Simulation summary

Rb2VI5 (space group Cm, no. 8); r2SCAN+U+rVV10 shifted to the HSE06 gap; refractive index extrapolated to infinite wavelength: 1.95; high-frequency relative permittivity: 3.80; n(589 nm): 2.13; optical anisotropy Δn in the long-wavelength limit: 0.088; birefringence at a wavelength of 589 nm: 0.123; direct absorption onset at α = 1 μm⁻¹: 2.33 eV
Sr2CaRh (space group Cmcm); r2SCAN+rVV10; ω_p: 2.85 eV; rms Fermi velocity ⟨v_F²⟩^(1/2): 4.13 ×10⁵ m/s; ρ·λ: 26.3 ×10⁻¹⁶ Ω m²; plasma frequency along the direction where it is lowest: 2.58 eV; max. plasma freq.: 3.31 eV; resistivity–mean free path product along the best axis: 19.6 ×10⁻¹⁶ Ω m²
Na4LiNp3N8 (space group R-3m); DFT-HSE06; computed E_g: 1.86 eV
Ba3Sr3Mo2N8 (space group P212121); r2SCAN with spin–orbit coupling; VB spin splitting: 4 meV; spin-orbit-induced spin splitting in the conduction band: 3 meV
CaLaAsSe (space group R3m, no. 160); r2SCAN+rVV10 shifted to the HSE06 gap; refractive index extrapolated to infinite wavelength: 2.84; high-frequency relative permittivity: 8.04; n(589 nm): 3.48; optical anisotropy Δn in the long-wavelength limit: 0.088; birefringence at a wavelength of 589 nm: 0.035; direct absorption onset at α = 1 μm⁻¹: 1.79 eV
NaYSiS4 (space group P2_1/m, no. 11); DFT-r2SCAN; volume: 22.6 Å³ per atom
Cs3Sr2PbBr9 (space group P-3m1, no. 164); r2SCAN+rVV10; electron effective mass: 0.68 m₀
Y6In3O2 (space group I4/mmm, no. 139); DFT-r2SCAN; modulus of rigidity (G): 33.1 GPa; elastic modulus (E): 85.9 GPa; Poisson ratio: 0.30; ρ_calc: 5.58 g/cm^3; bulk modulus −V(∂P/∂V): 69.9 GPa; universal anisotropy index A^U: 0.58
MnCoP (space group Pnma, no. 62); DFT-r2SCAN (remark: metallic, and in good metals electrons carry most of the heat); B/G ratio: 1.51; longitudinal wave velocity: 6.76 km s⁻¹; transverse acoustic velocity: 4.01 km s⁻¹; average sound velocity: 4.44 km s⁻¹; Debye temp.: 589 K; glass limit of κ_lat: 1.6 W m⁻¹ K⁻¹
Ca2Ni6SiP (space group R-3m); DFT-r2SCAN; Ca 3d PDOS at E_F (states/eV/Ca atom): 0.20; Ni 3d PDOS at E_F (states/eV/Ni atom): 0.46; Si 3p PDOS at E_F (states/eV/Si atom): 0.37; P 3p PDOS at E_F (states/eV/P atom): 0.15
K2CN2 (space group C2/m, no. 12); DFT-r2SCAN; average Bader charge of K: 0.83 e; average Bader charge of C: 1.57 e; average Bader charge of N: -1.62 e
Cu17Mg7O24 (space group Pmm2, no. 25); r2SCAN+U; onset of opposite-spin states below the top of the valence band: 0.33 eV; opposite-spin conduction band edge above the CBM: 0.35 eV
AlAsBr6 (space group C2/m, no. 12); r2SCAN with spin–orbit coupling; VB spin splitting: 0.00 meV; linear spin-splitting coefficient for holes: 0.00 eV Å; spin-orbit-induced spin splitting in the conduction band: 0.00 meV; k-linear conduction-band spin-splitting coefficient: 0.00 eV Å
RbHg2GaF8 (space group P-1, no. 2); DFT-r2SCAN; energy above hull (E_hull): 57 meV per atom; cohesive energy (E_coh): 3.22 eV atom⁻¹; ρ_calc: 6.62 g/cm^3; formation enthalpy with spin-orbit coupling: -2.252 eV atom⁻¹
ScNiGe (space group Pnma, no. 62); DFT-r2SCAN; V_zz at the Sc nucleus: -0.62 ×10²¹ V/m²; quadrupole asymmetry parameter for scandium: 0.56; size of the Sc NMR quadrupolar coupling C_Q: 3.29 MHz; highest Sc NQR frequency: 0.682 MHz; V_zz at the Ni nucleus: 2.40 ×10²¹ V/m²; quadrupole asymmetry parameter for nickel: 0.77
CsZnBr3 (space group C2/m, no. 12); r2SCAN+rVV10; avg. Bader vol. (Cs): 38.8 Å3; avg. Bader vol. (Zn): 13.7 Å3; avg. Bader vol. (Br): 39.6 Å3
VFe4Rh (space group Cmmm, no. 65); DFT-r2SCAN; V_zz at the V nucleus: 0.47 ×10²¹ V/m²; quadrupole asymmetry parameter for vanadium: 0.33; size of the V NMR quadrupolar coupling C_Q: 0.593 MHz; highest V NQR frequency: 0.126 MHz; V_zz at the Rh nucleus: 1.16 ×10²¹ V/m²; quadrupole asymmetry parameter for rhodium: 0.99
VCo3In2 (space group P4/mmm, no. 123); r2SCAN with spin–orbit coupling; m_L(V) with spins along the c direction: -0.001 Bohr magnetons; V orbital magnetic moment (spin quantization axis along a): -0.003 Bohr magnetons
Sr2PH (space group P2_1/c, no. 14); r2SCAN shifted to the HSE06 gap; computed E_onset − E_g: 0.16 eV; direct absorption onset at α = 10 μm⁻¹: 2.81 eV; absorption coefficient at 589 nm from direct transitions: 0.00 per μm; theoretical maximum power conversion efficiency of a 0.5 μm thick solar cell from direct absorption: 12.0 %
AgAuGa (space group P-6m2, no. 187); DFT-r2SCAN; volume: 17.2 Å³ per atom
NdRuGe (space group P4/nmm, no. 129); DFT-r2SCAN; interband ε_2 averaged over 800–2500 nm: 23
MgAg2Au2Ga (space group Pmc21); DFT-r2SCAN; V_zz at the Mg nucleus: 0.59 ×10²¹ V/m²; quadrupole asymmetry parameter for magnesium: 0.45; size of the Mg NMR quadrupolar coupling C_Q: 2.82 MHz; highest Mg NQR frequency: 0.815 MHz; V_zz at the Ga nucleus: 8.43 ×10²¹ V/m²; quadrupole asymmetry parameter for gallium: 0.37
SiP (space group R-3m, no. 166); r2SCAN+rVV10 shifted to the HSE06 gap; refractive index extrapolated to infinite wavelength: 3.02; high-frequency relative permittivity: 9.09; n(589 nm): 3.32; optical anisotropy Δn in the long-wavelength limit: 0.216; birefringence at a wavelength of 589 nm: 0.212; direct absorption onset at α = 1 μm⁻¹: 2.72 eV
Rb2Ag(BF4)F2 (space group P1, no. 1); DFT-r2SCAN; electron m* at 3° relative to the a–b plane normal: 0.70 m₀; effective electron mass along a direction 12° from [010]: 0.79 m₀; conduction-band effective mass at 13° from the a axis: 0.80 m₀